Computed values

transition-state theory on r2SCAN+rVV10 gives the reaction [C2H4S2]H* + Hf(NMe2)4 → [C2H4S2]Hf(NMe2)3* + HNMe2 (Hf(NMe2)4 = tetrakis(dimethylamido)hafnium) at a full inhibitor layer of 1,2-ethanedithiol (bound by ethanedithiol + OH* → C2H5S2* + H2O; 3.3 per nm²) on amorphous HfO2 surface with an OH density of 6.7 nm⁻² (1.19 nm² surface unit cell, gas-phase pressure of 10 Pa) (remark: not checked against measurements; one patch of a glass that a learned potential made; with estimated vibrations) a log10 of the net turnover frequency in s⁻¹ at 150 °C, neglecting competing reactions of 3.1, a log10 of the net turnover frequency in s⁻¹ at 250 °C, neglecting competing reactions of 1.9 and a log10 of the net turnover frequency in s⁻¹ at 350 °C, neglecting competing reactions of 1.0.